Calculated properties

Compound & Space group & System & Method & Energy of substitution [eV] \\
\hline
V$_2$MoIr & No. 225 & Sn replacing vanadium, on 1 of 16 sublattice sites & r2SCAN+SOC & 1.02 \\